DFT results

tetragonal LaNbO4 (lanthanum orthoniobate) [P-4m2, #115] by AM05 → formation energy -2.78 eV per atom
rhombohedral FeMnO3 [R3c, #161] by DFT (PBEsol) → largest spin moment on one atom 3.729 μB
orthorhombic Ni3Rh5 [Cmm2, #35] by PET-OMat-S (machine-learned potential) → bulk modulus 219 GPa
tetragonal CuGaTe2 (copper gallium ditelluride) [P4/mmm, #123] by DFT (PBE) → calculated band gap 0.00 eV; vs observed: CuGaTe2 (chalcopyrite, I-42d): band gap 1.24 eV
monoclinic ZnSCl [P21/m, #11] by PET-OMat-S (machine-learned potential) (remark: doubtful: it includes the strain energy of another functional's geometry) → formation energy -0.71 eV per atom
monoclinic ordered PtGe0.125Si0.875 [Pm, #6], biaxially strained by +1.2% in the (001) plane by DFT (PBE) → lattice constant a 6.096 Å, lattice constant b 3.680 Å, lattice constant c 11.25 Å, density 12.04 g/cm³, mean distance to the nearest neighbour 2.440 Å, shortest distance from Si to its first shell of neighbours 2.420 Å
ZnHgI4 [P-4m2], -2.4% biaxial strain in the (001) plane by PBE+D3(BJ) → volume 37.0 Å³ per atom
trigonal ordered Mg0.25Cd0.25Zn0.5O [P3m1, #156], biaxially strained by -0.75% in the (0001) plane by DFT (PBEsol) → strain normal to the (0001) plane 0.740 %